BaSr4Si2Se4 in P21/m was studied in DFT-r2SCAN, where its volume equals 31.1 Å³/atom. Ta4Fe3 intermetallic in P6/mmm was studied in DFT-r2SCAN, where its G equals 106 GPa and its E-modulus equals 270 GPa. GaAl2CrVSiO12 in P-1 was studied in DFT-r2SCAN, where its incompressibility equals 109 GPa. Within DFT-r2SCAN, In2VO4(AsO4) in Pmmn is found to have an enthalpy of formation of -1.94 eV atom⁻¹. Within DFT-r2SCAN, RbV4O10 in P21/m is found to have a G of 18 GPa and an E-modulus of 45 GPa. Ge3SiO8 in I-42m was studied in DFT-r2SCAN, where its theoretical electronic band gap equals 3.58 eV. Within DFT-HSE06, Ca5Bi2Mg2TeI6 in P3m1 is found to have a theoretical electronic band gap of 1.91 eV. VRu3Ir2 intermetallic in P-62m was studied in DFT-PBEsol, where its electrical resistivity due to phonon scattering at 300 K along the least resistive direction equals 14.59 μΩ cm, its ratio of the resistivity along the least conductive direction to that along the most conductive equals 1.01, its resistivity due to phonon scattering at 77 K, calculated with Ziman's formula equals 1.63 μΩ cm, its phonon-limited temperature coefficient of resistivity α (300 K) equals 0.381 % per K, its Drude scattering time τ at 300 K equals 14.7 fs and its ħω_p (PBEsol) equals 4.76 eV. Within r2SCAN+rVV10, tungsten fluoride (W3F16) in P-1 is found to have a volume of 13.4 Å³/atom. SrLaAlTiO6 in F-43m was studied in evGW0 from r2SCAN, where its E_g^dir (evGW₀) equals 5.42 eV. the lutetium pyrosilicate (132) surface in C2/m was studied in r2SCAN+rVV10, where its surface energy σ equals 1.51 J/m2. Within DFT-r2SCAN, Ca2GdTaO6 in P21 is found to have a total magnetic moment per atom of 0.00 μB per atom. The (110) surface of Ni3Rh2 in Immm was studied in DFT-r2SCAN, where its surface energy σ equals 1.98 J/m2. Sn3GeS8 in P-4 was studied in r2SCAN+rVV10, where its enthalpy of formation equals -0.41 eV atom⁻¹. Within r2SCAN+rVV10, CsTi8Sb9 in P-6m2 is found to have a ⟨γ⟩_Wulff of 0.80 J/m2, a largest {hkl} Wulff area fraction of 51 %, a flatness of the Wulff construction of 2.02, a particle elongation (Gibbs–Wulff construction) of 1 and a 5 nm particle formation energy of -0.383 eV atom⁻¹. Within a hydrogen-like model (on r2SCAN's band mass), interstitial Au in CaGe4O9 in C2 (remark: a hydrogen-like estimate) is found to have a donor ionization energy of 0.04 eV. The (112) surface of Fe3CoAl4 intermetallic in P4/mmm was studied in DFT-r2SCAN, where its E_vac − E_F equals 4.55 eV. As measured, CuInS2 (I-42d) has an ionisation energy of 5.05 eV. The (110) surface of roquesite (copper indium sulfide) was studied in r2SCAN+rVV10, where its IP equals 5.22 eV. Within DFT-r2SCAN, Mg2TaIr2 intermetallic in I4/mmm is found to have a G of 69 GPa and an E-modulus of 167 GPa. Within RPBE, the (0001) surface of dysprosium nickel boride (Dy3Ni13B2) in P6/mmm is found to have a RPBE adsorption energy of N of -0.36 eV. Within r2SCAN+rVV10, AgZnBeAlTe4 in P222 is found to have an incompressibility of 54 GPa. ZrCoSn intermetallic in F-43m was studied in DFT-r2SCAN, where its maximum on-site magnetic moment equals 1.22 Bohr magnetons, its magnetic polarization J equals 0.00 T, its Fermi-level spin polarization magnitude equals 0.00 % and its energy advantage of parallel spin alignment over the best alternative arrangement equals -24 meV per magnetic atom. Within r2SCAN+U, the copper(II) tantalate (211) surface in Immm is found to have a surface energy σ of 1.33 J/m2. The (0001) surface of Hf3Ti6Sn2C6Sb4 in P-31m was studied in DFT-r2SCAN, where its r2SCAN-calculated energy of nondissociative adsorption of H2O equals -0.11 eV. The neutral N vacancy (V_{N}) in manganese tungsten nitride (Mn2W3N5) in P-6m2 was studied in DFT-r2SCAN, where its change in net magnetic moment per vacancy equals 0.01 Bohr magnetons. magnesium manganese chromium telluride (MgMn2Cr2Te5) in P63/mmc was studied in DFT-r2SCAN, where its enthalpy of formation equals -0.52 eV atom⁻¹. Measurements on Na (phase not stated) find a work function of 2.75 eV (polycrystal or average over low-index faces). Within DFT-r2SCAN, the sodium (501) surface in P42/mnm is found to have an E_vac − E_F of 2.70 eV. Within r2SCAN+rVV10, the (101) surface of CsPb intermetallic in I41/acd is found to have a surface energy σ of 0.30 J/m2. Within DFT-r2SCAN, BiCdZnO2(PO4) in Pnma is found to have a total magnetic moment per atom of 0.00 μB per atom. Within DFT-r2SCAN, TaCo intermetallic in Pm-3m is found to have an incompressibility of 221 GPa. barium copper oxide (Ba4Cu3O7) in P42/mmc was studied in r2SCAN+U, where its volume equals 17.1 Å³/atom. Within r2SCAN+rVV10, Ag2SnF6 in P-31m (remark: or more) is found to have a smallest splitting between the lowest and next conduction bands near the conduction band minimum of 5.00 eV and an interband spacing to the next-higher band at the electron band edge of 5.00 eV.